Simulation summary

Hf$_{2}$Se, (0001) surface slab, slab thickness of about 12 Å by HSEsol -> theoretical VBM–CBM gap 0.00 eV